First-principles data

Compound; Symmetry; Theory; Remark; Hole mass (harmonic mean over directions) [m_e]
cubic Ba₂GaO₆Ta; Fm-3m, #225; MS1; doubtful; 1.327